With r2SCAN+rVV10, we obtain for Tl2CS3 (C2/c) an rms displacement u_rms of S along [100] at T = 298 K of 0.191 Å, a √⟨u_b²⟩ of S at 298 K of 0.160 Å and an rms displacement of S along c at 298 K of 0.170 Å.